DFT results

Q: What does GGA-PBEsol give for CsAuTeSe2 (001) in No. 15 (14.5 Å film)?
A: The ionization energy is 4.69 eV.

Task: estimate the BEEF-vdW result for CoGe (100) in No. 62 (8.0 Å film).
Answer: density of states within about 0.2 eV of the Fermi level 0.852 states/eV per atom, spin polarisation near the Fermi level -30.08 % and largest spin moment on one atom 1.178 μB

Q: What does r²SCAN give for Y3PtIn5 (10-10) in No. 189 (6.4 Å film)?
A: The mean distance to the nearest neighbour is 2.900 Å, the distance between the film's outermost nuclei is 4.978 Å and the shortest distance between two atoms is 2.811 Å.

Q: What does SOGGA give for Cd substituting for In (next to 2 As and 2 N) in In2Al2NAs3 in Amm2 (25% Cd)?
A: The density of states within about 0.4 eV of the Fermi level is 0.255 states/eV per atom.

Task: estimate the r²SCAN result for a neutral As interstitial in Pb4AsI5 in No. 2 (30-atom cell).
Answer: computed widest gap near the Fermi level 0.437 eV and computed gap between filled and empty levels 0.000 eV

Task: estimate the r²SCAN result for Pb substituting for Sb (4-fold site) in Ba2Cu4AsSb3 in C222 (1 in 9).
Answer: density of states within about 0.4 eV of the Fermi level 0.331 states/eV per atom

Q: What does vdW-DF3-opt2 give for Al substituting for Ge (site 1 of 11) in ordered Sn0.125Ge0.6875Si0.1875 in No. 6 (9.09% Al)?
A: The computed gap between filled and empty levels is 0.000 eV.

Q: What does vdW-DF2 give for a neutral H vacancy in H2MnAsO5 in No. 15 (36-atom cell) (remark: not the ground state)?
A: The net spin moment of the cell is 15 μB and the largest spin moment on one atom is 3.556 μB.

Task: estimate the GGA-PBEsol result for MgSc2Sn2 in P4/mbm.
Answer: reflectance at 589 nm 46.90 %, refractive index at 589 nm 2.829, extinction coefficient at 589 nm 2.579, refractive index at 193 nm 0.919 and extinction coefficient at 193 nm 2.368

Task: estimate the WC result for SrMg6Al2 in No. 123.
Answer: computed band gap 0.00 eV

Task: estimate the r2SCAN+D3(BJ)+SOC result for Cd4HgS4Te in No. 44.
Answer: computed band gap 0.48 eV

Task: estimate the GGA-PBEsol result for Ca2Zn4Al3Sn in No. 21 (remark: doubtful: it relaxed to a cell whose proportions differ from the given one's by over 8%).
Answer: energy of formation -0.31 eV/atom

Q: What does r2SCAN+D4 give for the (11-20) surface of BaMgAu2Al2 in P-3m1 (4.5 Å film)?
A: The density of states within about 0.2 eV of the Fermi level is 0.551 states/eV per atom.

Task: estimate the r2SCAN+D3(BJ) result for a sheet of Bi2SSeI2 in Pm (1 layer).
Answer: hole mass (harmonic mean over directions) 0.928 m_e

Q: What does Stillinger-Weber (force field) give for Zn3Hg2Se2Te3 in Imm2?
A: The volume is 27.9 Å³/atom.

Q: What does r²SCAN give for FeNi6Ga in P4/mmm?
A: The density of states within about 0.4 eV of the Fermi level is 0.565 states/eV per atom, the spin polarisation near the Fermi level is -45.90 % and the largest spin moment on one atom is 3.130 μB.